Calculated properties

When a V_Sb⁰ center (site 1 of 3) in Al₂SbBi (Pm) (vs. pure elements, 24 atoms/cell) is calculated with r2SCAN (remark: doubtful: it includes the strain energy of another functional's geometry), the defect formation energy is 3.76 eV.
When a slab cut parallel to the (001) plane of Nb (roughly 10 Å in thickness, outermost Nb sites occupied by Ti) is calculated with PW91, the work function is 2.73 eV.